Computed values

| Crystal | Case | Functional | Root-mean-square (RMS) radius of the orbital from which the electron is removed in vertical ionization [Å] |
|---|---|---|---|
| gaseous Si(nBu)F2 | name: butyldifluorosilicon | ωB97M-V//ωB97X-D3(BJ) | 1.7 |
| gaseous ZnH(SiMe3) | name: hydrido(trimethylsilyl)zinc | ωB97M-V//ωB97X-D3(BJ) | 2.2 |